DFT results

(110) MnCu₃Al₄ surface (space group P4/mmm), 4.1 Å thin film | r2SCAN (remark: doubtful) | near-E_F spin polarization -25.70 %
Sr₃V₂O₅H₂ (space group Immm), nitrogen substituting for oxygen (N_O) (site 1 of 3), 20% N doping | r2SCAN+D3(BJ) (remark: not the ground state) | DOS within ~0.4 eV of E_F 0.147 states/eV per atom | near-E_F spin polarization 98.41 % | total spin magnetic moment of the cell 3 μ_B | maximum site-projected spin moment 1.222 μ_B
MgLaNiAl, (110)-oriented film, roughly 8 angstroms thick, using the ordered phase's crystallographic axes, outermost aluminum atoms replaced by gallium | HSE06 | DOS within ~0.2 eV of E_F 0.490 states/eV per atom
(001) LaPtGe₂ surface (space group Cmcm), 4.4 Å thin film | HSE06 | DOS within ~0.2 eV of E_F 0.622 states/eV per atom
(001) LaIn₃Bi₂ surface (space group C2/c), 18.4 Å thin film | WC (remark: doubtful: it includes the strain energy of another functional's geometry) | E_surf 0.5 J m-2
PbCd₃Se₂TeS (space group Fmm2) | PET-OMat-S (machine-learned potential) (remark: doubtful: the cell and its end members may not have kept one structure) | enthalpy of mixing ΔH_mix from the Pmm2 end members PbCd₃Se₂Te₂ and PbCd₃Se₂S₂ -0.537 meV atom⁻¹
NbVMoSi₂ (space group Cmmm) | vdW-DF (remark: doubtful: it includes the strain energy of another functional's geometry) | enthalpy of mixing ΔH_mix from the P4/mbm end members Nb₂MoSi₂ and V₂MoSi₂ 13.40 meV atom⁻¹
TaPdCu₄ (space group F-43m), platinum substituting for palladium (PtPd), 1 in every 4 substituted | BLYP (remark: doubtful: it includes the strain energy of another functional's geometry) | substitutional energy -0.5 eV
SnSi₅ (space group Cmc2₁), neutral tin self-interstitial (Snᵢ), 36-atom supercell | PBEsol | DOS within ~0.4 eV of E_F 0.206 states/eV per atom
BaAuIn2Ge (space group I4mm), (100) surface, 9.3 Å film | HSEsol | calculated E_gap 0.0 eV
Ca2ZnSn (space group P4/mmm), neutral Ca-on-Sn antisite, 32-atom cell | r2SCAN | mean radial displacement of the defect's first coordination shell (positive outward) 0.143 Å | largest atomic shift in the host crystal 0.283 Å
(10-10) AuSn₂Sb surface (space group R-3m), 3.6 Å thin film | PBEsol | E_surf 0.6 J m-2